Calculated properties

crystal & space group & functional & calculated band gap [eV] \\
\hline
rhombohedral ordered MgSe0.2S0.8 & R-3m & HSE06 & 2.9 \\
tetragonal HfCuAu & P4/nmm & r2SCAN & 0.0 \\